r2SCAN predicts that trigonal Mn3TiVZr (space group P-3m1, trigonal) has a largest atomic moment of 2.67 μB, a magnetisation of 0.43 T and a size of the spin polarisation at Fermi level of 14 %.
r2SCAN+U gives monoclinic MnO4V (space group Cm, monoclinic) a largest atomic moment of 3.37 μB, a magnetisation of 0.00 T and a lead of parallel spins over the best other order of -1 meV per magnetic atom.
r2SCAN+U+rVV10 predicts that trigonal Ba3LiMoO9Ru (space group P-3m1, trigonal) has a largest atomic moment of 1.36 μB, a magnetisation of 0.00 T and a lead of parallel spins over the best other order of -48 meV per magnetic atom.
r2SCAN gives orthorhombic Ba6Si (space group Pbcm, orthorhombic) a largest atomic moment of 0.06 μB, a magnetisation of 0.02 T, a size of the spin polarisation at Fermi level of 66 % and a lead of parallel spins over the best other order of 30 meV per magnetic atom.
r2SCAN+U predicts that orthorhombic MgMnO4V (space group Imma, orthorhombic) has a largest atomic moment of 3.99 μB, a magnetisation of 0.00 T and a lead of parallel spins over the best other order of -10 meV per magnetic atom.
r2SCAN predicts that triclinic BaCr2S5Sn (space group P-1, triclinic) has a largest atomic moment of 2.79 μB, a magnetisation of 0.00 T and a lead of parallel spins over the best other order of -2 meV per magnetic atom.
r2SCAN predicts that hexagonal CoMn3Th2 (space group P63/mmc, hexagonal) has a largest atomic moment of 3.54 μB, a magnetisation of 0.00 T, a size of the spin polarisation at Fermi level of 0.00 % and a lead of parallel spins over the best other order of -20 meV per magnetic atom.
r2SCAN predicts that WFe (space group Pm-3m) has a largest atomic moment of 2.26 μB, a magnetisation of 0.83 T, a size of the spin polarisation at Fermi level of 35 % and a lead of parallel spins over the best other order of 13 meV per magnetic atom.
r2SCAN+U predicts that monoclinic Cr3NiO6 (space group P21, monoclinic) has a largest atomic moment of 2.44 μB, a magnetisation of 0.69 T and a lead of parallel spins over the best other order of -26 meV per magnetic atom.
r2SCAN gives orthorhombic Co2HMnO6 (space group Pmn21, orthorhombic) (remark: the magnetic order is undecided) a largest atomic moment of 2.32 μB, a magnetisation of 0.00 T and a lead of parallel spins over the best other order of -2 meV per magnetic atom.
PBEsol predicts that tetragonal Fe2H2HfMgSi2 (space group P4mm, tetragonal) (remark: the magnetic order is undecided) has a largest atomic moment of 0.99 μB, a magnetisation of 0.27 T, a size of the spin polarisation at Fermi level of 52 % and a lead of parallel spins over the best other order of 0.0 meV per magnetic atom.
r2SCAN+U gives orthorhombic BeMo2O4 (space group Ima2, orthorhombic) a largest atomic moment of 1.58 μB and a magnetisation of 0.00 T.